Simulation summary

TM gives a (101) film of Mg3AuAg2 (about 9 Å thick ({310} on the underlying cubic axes), with Cd for the outermost Ag) a density of states within about 0.2 eV of the Fermi level of 0.406 states/eV per atom.

HSE predicts that a (11-20)-oriented GaAl3BAs5 surface (R3m, rhombohedral) (d_slab = 7.8 Å) has a calculated smallest direct gap of 1.725 eV.